Simulation summary

- In-Ga-O in the amorphous phase (In:Ga at. ratio 1:2), O atom (of a hydroxyl; neighbours Ga at 1.91 Å (which has 4 O), In at 2.29 Å (6 O), In at 2.33 Å (6 O); H at 0.991 Å; 0.99 Å from the defect) at interstitial H (charge +1; as a hydroxyl; nearest metals Ga at 2.4 Å, Ga at 2.5 Å, In at 2.5 Å, Ga at 2.6 Å and In at 2.8 Å): LAK on r2SCAN geometries (remark: such values missed their lab check; a learned potential made the glass) ¹⁷O C_Q -5.31 MHz, asymmetry parameter η of the electric field gradient tensor 0.19
- Ni(EtCp)2 adsorbed on Al/Ni-terminated NiAl(110) precovered with 2.4 (EtCp) per nm², slab cell with a surface area of 1.64 nm²: rev-vdW-DF2 (remark: the search may have missed a lower arrangement of the layer) longest C-C bond length in the adsorbate 1.53 Å, longest intra-adsorbate Ni-C bond length 2.21 Å
- Ru(0001) with 1 ML of H in fcc sites, surface Ru atom (bonded to 2 H and 9 Ru; level with the adsorbate-free surface's top heavy atom; one of 3 alike) beside reacted Hf(NEt2)4 (turned into C16H41HfN4 (with H from the slab, with no bond to the surface)), adsorbate coverage of 0.63 per nm²: r2SCAN+rVV10 (remark: other products may be lower) min. Ru-H bond distance 1.88 Å, longest Ru–H bond 1.89 Å, min. Ru-Ru bond distance 2.60 Å, longest Ru-Ru bond distance 2.72 Å
- oxygen interstitial (O_i) in amorphous In-Ga oxide with In:Ga = 1:5, average over sites: HISS (remark: a learned potential made the glass; not checked against measurements; it may sooner change its charge at most sites; a lower hop is often missed) lowest single-hop barrier (charge 0, the O-O bond passes to another pair of O) 1.77 eV
- perovskite SrTiO3 with 2 Na for Sr and 2 Ta for Ti in 8 formula units, one quasi-random cell, stress-free, space group Cm, pseudocubic axes a ≤ b ≤ c: DFT (LDA) (remark: not checked against measurements; omits the quantum motion that keeps real SrTiO3 non-polar; includes local shifts around the defects) mean polar off-centring of titanium along the a axis 0.066 Å, average Ti polar off-centering along b 0.056 Å, mean Ti polar displacement along the c axis 0.056 Å
- cubic zirconium(III) nitride (ZrN) in Fm-3m, He bound to the N vacancy, helium with 3 Zr and 3 N in its coordination shell: RPBE on rescaled r2SCAN geometries (remark: not checked against measurements) Eb of interstitial He to the vacancy (no ZPE, Eb > 0 for attraction) 0.81 eV, energy released when the vacancy captures an interstitial He atom (positive if exothermic, with r²SCAN zero-point correction) 0.84 eV
- cubic rhodium aluminide (RhAl) in Pm-3m, (110)[1-11] shear loading, all other σij = 0: DFT-r2SCAN (remark: this method missed its lab check) τ_ideal (true shear stress, first peak) 14.3 GPa, normalized ideal shear strength τ_max/G 0.122
- interstitial C in a stack of amorphous HfO2 between TiN(001) electrodes, in the electrode's outer plane at interface 1, 8.6×10¹³ per cm²: DFT-PBEsol (remark: one site in one model; not checked against measurements) formation energy at the electrode's Fermi level (against graphite) 1.75 eV
- w-aluminium nitride, Li-on-Al substitution, charge +1, spin 3/2, about C3v symmetry, nucleus: N with 3 Al at 1.87 Å and 1 Li at 2.01 Å, 3.28 Å from the atom with the most spin: PBEsol on HSE06 geometries ¹⁴N isotropic hyperfine coupling constant 3.50 MHz, axial part b of the ¹⁴N hyperfine interaction (A∥ = a_iso + 2b) 3.71 MHz, ¹⁴N quadrupole coupling constant e²qQ/h 1.54 MHz, N↑ − N↓ in the atom's Voronoi cell 0.297 electrons
- the gas-phase reaction Mg(OMe)2 + H2O → Mg(OH)(OMe) + MeOH: ωB97M-V//PBE0-D3(BJ) (remark: not checked against measurements) reaction Gibbs free energy at 298 K and 1 bar -10 kJ mol⁻¹, reaction Gibbs free energy at 500 K and 1 bar -18 kJ mol⁻¹, reaction Gibbs free energy at 700 K and 1 bar -27 kJ mol⁻¹
- the reaction MoO2Br2* → MoOBr2* + O* on Mo(321) precovered with 7.2 CH3 per nm², 1.11 nm² cell: optB88-vdW//rev-vdW-DF2 (remark: the same calculation in rev-vdW-DF2 missed its lab check on clean surfaces' barriers; the barrier may be too high, as the path starts above the reactants' lowest state; the layer rearranges into a higher form than its reference, and a lower one may exist; the search may have missed a lower arrangement of the layer) apparent activation energy relative to the gas-phase reactant -2.52 eV, ΔEa,app (covered − clean), with gas-phase reference states 3.64 eV
- amorphous InGaZnO4 surface with OH at an areal density of 6.9 nm⁻², surface O atom (bonded to Zn and Ga, and to Ta of the adsorbate; 0.6 Å below the adsorbate-free surface's top heavy atom) beside the adsorbed product of the step O-H* + Ta(NtBu)(NEt2)3 → O-Ta(NtBu)(NEt2)2* + HNEt2, adsorbate coverage of 0.86 per nm²: r2SCAN ΔSCF on r2SCAN+rVV10 geometries (remark: its lab check passed, but had no case like this; one small patch, and a learned potential made the glass; the surface is metastable, as it has a lower form; the product may have lower forms) O 1s binding energy (referenced to the vacuum level of the adsorbate-free surface, calibrated to one measured line) 534.53 eV, oxygen 1s core-electron binding energy shift (ΔCEBE) from the same level in the substrate -0.01 eV, initial-state component of the O 1s binding energy shift with respect to the substrate line -0.26 eV, screening component of the substrate-referenced oxygen 1s binding-energy shift 0.25 eV
- In-Ga-O in the amorphous phase (In:Ga at. ratio 3:1), O atom (bonded to 4 In; 2.94 Å from the defect) at interstitial H (charge -1; as a hydroxyl; nearest metals In at 2.6 Å, In at 2.6 Å, In at 3.0 Å, In at 3.0 Å and Ga at 3.2 Å): HSE06 on r2SCAN geometries (remark: such values missed their lab check; a learned potential made the glass; it may ionize in a larger cell; metals trap two of the electrons, and in HSE06 such forms are almost never as stable as charge +1; includes a lasting rearrangement of the glass) ¹⁷O C_Q -2.38 MHz
- zincblende carborundum, N-on-C substitution neighboring a C-on-Si antisite defect, 3C polytype, charge 0, spin 1/2, about C3v symmetry, nucleus: C with 4 Si at 1.88 to 1.89 Å, 4.39 Å from the atom with the most spin, mean of 3 alike: DFT-HSE06 isotropic ¹³C hyperfine coupling constant 26.6 MHz, b(¹³C) (where A∥ = a + 2b) 0.95 MHz, N↑ − N↓ in the atom's Voronoi cell 0.013 electrons, s-orbital spin population in the atom's PAW sphere 0.004 electrons, p-projected spin magnetization within the atom's PAW sphere 0.005 electrons
- amorphous Ga-Zn oxide (Ga:Zn = 5:1), H atom (neighbours Ga at 1.57 Å (which has 4 O); nearest O at 2.45 and 2.49 Å) at an O vacancy with one H 2.9 Å away (charge 0; as H on metal; the missing O was bonded to 3 Ga; the metals nearest to the vacant site are Ga at 1.7 Å, Ga at 1.8 Å, Ga at 2.2 Å, Ga at 3.4 Å and Ga at 3.4 Å): HSE06 on r2SCAN geometries (remark: a learned potential made the glass; this form is never the stable one in HSE06) s-orbital spin population in the atom's PAW sphere 0.003 electrons
- Rh(111)/Pca2_1-Hf0.5Zr0.5O2(111)/Rh(111) junction in short circuit, 6 cation planes thick, ordered alloy, fcc Rh strained to fit the film, abrupt single-domain model, polarization counted from cubic fluorite, with 1/2 O removed and 1/2 F added for each outermost cation at its top interface, polarized away from the top interface: r2SCAN+rVV10 (remark: not checked against measurements) ratio of the out-of-plane polarization in the middle of the film to that of the bulk 111 %